Calculated properties

CSe$_{2}$ (carbon diselenide) in C2/c, #15 by DFT-LDA → minimum optical phonon frequency ω$_{min}$ at the Γ point (imaginary modes negative) 42.42 cm⁻¹
LaCoZn in P$\bar{6}$m2, #187, lattice parameters set to LaIrZn values by HSE06 hybrid DFT → spin polarization ratio near the Fermi energy -38.17 %, largest on-site spin moment 2.037 μB
HfIrCu in Cmcm, #63, (010) in-plane biaxial strain of -1.5% by HSE06 hybrid DFT → average DOS within approximately ±0.2 eV of the Fermi level 0.437 states/eV per atom, strain-induced change in total energy 6.217 meV per atom, average of the two in-plane principal stresses (tension taken as positive) -4.256 GPa
RbInS$_{2}$ in I$\bar{4}$m2, #119 by WC (remark: doubtful: it includes the strain energy of another functional's geometry) → enthalpy of formation -0.92 eV atom⁻¹
Be$_{2}$CdZnS$_{4}$ in P3m1, #156 by r2SCAN+D3(BJ)-ATM → calculated min. direct gap 2.406 eV
RhAl3S6 in R-3, -0.8% uniaxial strain along [0001] by DFT (PBEsol) → V/N 17.1 Å^3/atom
ZrS$_{2}$ (zirconium disulphide) in C2/m, #12 by HSE06+D3(BJ) → max. Γ phonon freq. (computed cell) 373.7 cm⁻¹
PtMnTe4 in P2/m by rVV10 (remark: not the ground state) → V/N 26.8 Å^3/atom
Na$_{2}$PbI$_{4}$ in Cmmm, #65 by r2SCAN meta-GGA → effective mass of electrons 0.48 mₑ
CoPt$_{2}$Fe$_{2}$ in I4mm, #107 by mBEEF → magnetization M 1.76 μ_B/atom
Au$_{2}$AgSi in R$\bar{3}$m, #166 by HSE06 hybrid DFT → calculated band gap E$_{g}$ 0.00 eV
AgIn$_{5}$ in P4/mmm, #123 by optB88-vdW → V/N 25.4 Å^3/atom